{"formula": "Rh2NbMg", "sg": "Fm-3m", "xc": "hybrid DFT (HSE06)", "V/N [Å³/atom]": 15}
{"formula": "SnCa3F2", "sg": "Cmcm", "case": "external pressure of 1 GPa", "xc": "DFT (r2SCAN)", "V/N [Å³/atom]": 22}